Computed values

Task: estimate the r2SCAN meta-GGA result for BBeGaO₄ in R3.
Answer: mean linear thermal expansion at 300 K in the full quasi-harmonic approximation by r2SCAN 2.5 10⁻⁶/K, share of the positive part of the expansion at 300 K that modes with a negative Grüneisen parameter cancel, by r2SCAN 12 % and ratio of the lattice thermal conductivity to the linear expansion at 300 K in r2SCAN 8.92 MW/m

Task: estimate the r2SCAN meta-GGA result for B20 manganese monosilicide.
Answer: mean linear thermal expansion at 300 K in the full quasi-harmonic approximation by r2SCAN 9.9 10⁻⁶/K and share of the positive part of the expansion at 300 K that modes with a negative Grüneisen parameter cancel, by r2SCAN 0.00 %

Task: estimate the r2SCAN meta-GGA result for ScGa3S6 in P-31c.
Answer: mean linear thermal expansion at 300 K in the full quasi-harmonic approximation by r2SCAN 12.2 10⁻⁶/K and share of the positive part of the expansion at 300 K that modes with a negative Grüneisen parameter cancel, by r2SCAN 0.00 %

Task: estimate the r2SCAN meta-GGA result for Cu₆MgZn₅ in P-3m1.
Answer: mean linear thermal expansion at 300 K in the full quasi-harmonic approximation by r2SCAN 23.4 10⁻⁶/K and share of the positive part of the expansion at 300 K that modes with a negative Grüneisen parameter cancel, by r2SCAN 0.00 %

Task: estimate the r2SCAN meta-GGA result for La2Be2SiO7 in P-421m.
Answer: mean linear thermal expansion at 300 K in the full quasi-harmonic approximation by r2SCAN 7.1 10⁻⁶/K, share of the positive part of the expansion at 300 K that modes with a negative Grüneisen parameter cancel, by r2SCAN 0.00 %, lowest thermal expansion in any direction at 300 K by r2SCAN 5.7 10⁻⁶/K and highest thermal expansion in any direction at 300 K by r2SCAN 7.4 10⁻⁶/K

Task: estimate the r2SCAN meta-GGA result for CRu₂Ta₄ in Fd-3m.
Answer: mean linear thermal expansion at 300 K in the full quasi-harmonic approximation by r2SCAN 5.7 10⁻⁶/K, share of the positive part of the expansion at 300 K that modes with a negative Grüneisen parameter cancel, by r2SCAN 0.00 % and thermal stress on silicon for each kelvin (from the expansion by r2SCAN) 1.21 MPa/K

Q: What does r2SCAN meta-GGA give for As₄CaGa₄ in P-3m1?
A: The mean linear thermal expansion at 300 K in the full quasi-harmonic approximation by r2SCAN is 9.5 10⁻⁶/K and the share of the positive part of the expansion at 300 K that modes with a negative Grüneisen parameter cancel, by r2SCAN is 3 %.

Task: estimate the r2SCAN meta-GGA result for Dy₃Mg₁₃ in Pm-3m.
Answer: mean linear thermal expansion at 300 K in the full quasi-harmonic approximation by r2SCAN 19.9 10⁻⁶/K and share of the positive part of the expansion at 300 K that modes with a negative Grüneisen parameter cancel, by r2SCAN 0.00 %